Computed values

Within hybrid DFT (HSE06), Zr substituting for Nb (next to 3 C and 3 N) in TaNb2CN2 in P-6m2 (1 in 16) is found to have a near-Fermi-level density of states (DOS, window half-width ≈ 0.4 eV) of 0.273 states/eV per atom. Within r2SCAN+SOC, a neutral S-site vacancy (VS) in cubic Pd$_{3}$Sb$_{2}$S$_{2}$ in #199 (28-site supercell) (remark: doubtful: the cells may differ in a second way, such as a distortion that only some of them made, so their differences needn't come from the stated change) is found to have a near-Fermi-level density of states (DOS, window half-width ≈ 0.4 eV) of 0.325 states/eV per atom. Within DFT (r2SCAN), neutral Nb on the vanadium site (Nb$_{\mathrm{V}}$) (next to 3 C and 3 N) in trigonal Nb$_{3}$V$_{2}$CN$_{4}$ in #156 (40-site supercell) is found to have a near-Fermi-level density of states (DOS, window half-width ≈ 0.4 eV) of 0.364 states/eV per atom. Within DFT (r2SCAN), an Au-on-Ni substitution (AuNi) in L12 Ni$_{3}$In (substituted fraction x = 1/24) is found to have a near-Fermi-level density of states (DOS, window half-width ≈ 0.4 eV) of 0.749 states/eV per atom, a spin polarisation in the vicinity of the Fermi level of -48.72 %, a total spin magnetic moment of the cell of 6.241 μB and a largest on-site spin moment of 0.412 μB. Within DFT (PBEsol), a neutral Ge-site vacancy (VGe) (next to 2 Si and 2 Sn) in orthorhombic SnSi$_{3}$CGe$_{3}$ in #25 (32-site supercell) is found to have a near-Fermi-level density of states (DOS, window half-width ≈ 0.4 eV) of 0.218 states/eV per atom. Within DFT (PBEsol), monoclinic niobium vanadium boride (Nb$_{3}$VB$_{4}$) in #8 is found to have a near-Fermi-level density of states (DOS, window half-width ≈ 0.4 eV) of 0.282 states/eV per atom and a ΔH$_{mix}$ relative to NbB (Cmcm) and VB (Cmcm) of 40.12 meV/atom. Neutral Ge on the Al site (GeAl) in trigonal calcium gold aluminum germanide (Ca$_{3}$AuAl$_{3}$Ge$_{2}$) in #157 (27-site supercell) was studied in DFT (r2SCAN), where its near-Fermi-level density of states (DOS, window half-width ≈ 0.4 eV) equals 0.213 states/eV per atom. Within PBEsol+SOC, AlB2-type magnesium diboride is found to have a near-Fermi-level density of states (DOS, window half-width ≈ 0.4 eV) of 0.228 states/eV per atom. Within DFT (PBEsol), cubic intermetallic Ti$_{8}$Mo$_{4}$Ni$_{3}$Rh in #221 is found to have a near-Fermi-level density of states (DOS, window half-width ≈ 0.4 eV) of 0.620 states/eV per atom and a ΔH$_{mix}$ relative to Ti$_{2}$MoNi (Fm$\bar{3}$m) and Ti$_{2}$MoRh (Fm$\bar{3}$m) of -4.186 meV/atom. Neutral Ni on the Sc site (NiSc) in L21 ScNi$_{2}$Ga (32-site supercell) was studied in optPBE-vdW, where its near-Fermi-level density of states (DOS, window half-width ≈ 0.4 eV) equals 0.688 states/eV per atom. Within hybrid DFT (HSE06), a neutral Si-on-C antisite (site 4 of 4) in GeSiC in P1 (48-atom cell) is found to have a near-Fermi-level density of states (DOS, window half-width ≈ 0.4 eV) of 0.110 states/eV per atom. Within DFT (r2SCAN), trigonal TaSn$_{2}$S$_{2}$Se$_{4}$ in #156 is found to have a near-Fermi-level density of states (DOS, window half-width ≈ 0.4 eV) of 0.239 states/eV per atom. tetragonal intermetallic ZrPt$_{6}$Ag in #123 was studied in DFT-LDA, where its near-Fermi-level density of states (DOS, window half-width ≈ 0.4 eV) equals 0.748 states/eV per atom. Within DFT (PBEsol), the neutral Pt self-interstitial (Pt$_{\mathrm{i}}$) in rhombohedral platinum copper selenide (Pt$_{4}$CuSe$_{8}$) in #166 (26-site supercell) is found to have a near-Fermi-level density of states (DOS, window half-width ≈ 0.4 eV) of 0.285 states/eV per atom. A neutral Se-site vacancy (VSe) in monoclinic CuMnSeTe in #8 (32-site supercell) was studied in DFT (PBEsol), where its near-Fermi-level density of states (DOS, window half-width ≈ 0.4 eV) equals 0.546 states/eV per atom, its spin polarisation in the vicinity of the Fermi level equals 0.84 %, its total spin magnetic moment of the cell equals 0.551 μB and its largest on-site spin moment equals 4.136 μB. rhombohedral zirconium vanadium nitride (Zr$_{4}$V$_{3}$N$_{7}$) in #160 was studied in DFT (PBEsol), where its near-Fermi-level density of states (DOS, window half-width ≈ 0.4 eV) equals 0.598 states/eV per atom. A Fe-on-Pt substitution (FePt) (next to 8 Pt and 4 Y) in tetragonal intermetallic YMnPt$_{6}$ in #123 (substituted fraction x = 1/24) was studied in HSE12, where its near-Fermi-level density of states (DOS, window half-width ≈ 0.4 eV) equals 0.363 states/eV per atom, its spin polarisation in the vicinity of the Fermi level equals -16.42 %, its total spin magnetic moment of the cell equals 27.97 μB and its largest on-site spin moment equals 4.470 μB. Within hybrid DFT (HSE06), a neutral Cu-on-Ag antisite in AgCu5 in P4/mmm (54-atom cell) is found to have a near-Fermi-level density of states (DOS, window half-width ≈ 0.4 eV) of 0.229 states/eV per atom. A Fe-on-Rh substitution (FeRh) in cubic intermetallic Rh$_{3}$Pt in #221 (substituted fraction x = 1/24) was studied in hybrid DFT (HSE06) (remark: doubtful: the cells may be in different spin or electronic states, so their differences needn't come from the stated change), where its near-Fermi-level density of states (DOS, window half-width ≈ 0.4 eV) equals 0.757 states/eV per atom, its spin polarisation in the vicinity of the Fermi level equals 3.28 % and its total spin magnetic moment of the cell equals 3.196 μB. An In-on-Al substitution (InAl) (site 1 of 2) in rhombohedral intermetallic PuAl$_{3}$ in #166 (doped with 11.1% indium) was studied in HSEsol (remark: not the ground state), where its near-Fermi-level density of states (DOS, window half-width ≈ 0.4 eV) equals 0.327 states/eV per atom, its spin polarisation in the vicinity of the Fermi level equals -2.06 %, its total spin magnetic moment of the cell equals 15.39 μB and its largest on-site spin moment equals 4.772 μB. A neutral N-site vacancy (VN) (next to 3 Hf and 3 Zr) in monoclinic Hf$_{6}$ZrC$_{3}$N$_{4}$ in #12 (42-site supercell) was studied in hybrid DFT (HSE06), where its near-Fermi-level density of states (DOS, window half-width ≈ 0.4 eV) equals 0.182 states/eV per atom. orthorhombic intermetallic Sc$_{4}$PtAu$_{3}$ in #47 was studied in HISS, where its near-Fermi-level density of states (DOS, window half-width ≈ 0.4 eV) equals 0.453 states/eV per atom. Within rev-vdW-DF2, Al substituting for Si (site 1 of 3) in Ti3Mo2Si3C8 in P3m1 (16.7% Al) is found to have a near-Fermi-level density of states (DOS, window half-width ≈ 0.4 eV) of 0.349 states/eV per atom. A neutral Te-site vacancy (VTe) in rhombohedral Sb$_{3}$Te$_{2}$ in #166 (65-site supercell) was studied in SOGGA, where its near-Fermi-level density of states (DOS, window half-width ≈ 0.4 eV) equals 0.489 states/eV per atom. Within DFT (r2SCAN), a neutral Sb-site vacancy (VSb) in orthorhombic palladium antimonide (Pd$_{3}$Sb$_{2}$) in #72 (30-site supercell) is found to have a near-Fermi-level density of states (DOS, window half-width ≈ 0.4 eV) of 0.408 states/eV per atom. MgCo6Zn6 in C2/m was studied in hybrid DFT (HSE06), where its near-Fermi-level density of states (DOS, window half-width ≈ 0.4 eV) equals 0.234 states/eV per atom, its spin polarisation in the vicinity of the Fermi level equals 22.33 % and its largest on-site spin moment equals 1.873 μB. Within r2SCAN+D3(BJ), a neutral Ca vacancy in Ca3Pd4Al4 in I-42m (33-atom cell) is found to have a near-Fermi-level density of states (DOS, window half-width ≈ 0.4 eV) of 0.454 states/eV per atom. Ag substituting for Cu in MoNiCuAl in P4mm (12.5% Ag) was studied in DFT-LDA, where its near-Fermi-level density of states (DOS, window half-width ≈ 0.4 eV) equals 0.560 states/eV per atom. Within r2SCAN+rVV10, trigonal Mn$_{9}$Si$_{2}$Ge in #164 is found to have a near-Fermi-level density of states (DOS, window half-width ≈ 0.4 eV) of 0.787 states/eV per atom, a spin polarisation in the vicinity of the Fermi level of -18.74 %, a largest on-site spin moment of 2.965 μB and a ΔH$_{mix}$ relative to Mn$_{3}$Ge (Pm$\bar{3}$m) and Mn$_{3}$Si (Pm$\bar{3}$m) of 10.78 meV/atom. Fe9O10 in P-1 was studied in r2SCAN+rVV10 (remark: not the ground state), where its near-Fermi-level density of states (DOS, window half-width ≈ 0.4 eV) equals 0.308 states/eV per atom, its spin polarisation in the vicinity of the Fermi level equals -99.96 % and its largest on-site spin moment equals 3.752 μB. A neutral S-site vacancy (VS) (next to 3 Pt) in monoclinic iridium platinum sulfide (IrPt$_{2}$S$_{6}$) in #12 (27-site supercell) was studied in HISS, where its near-Fermi-level density of states (DOS, window half-width ≈ 0.4 eV) equals 0.219 states/eV per atom. Within mTASK, MgAgF4 in P21/c is found to have a near-Fermi-level density of states (DOS, window half-width ≈ 0.4 eV) of 0.288 states/eV per atom.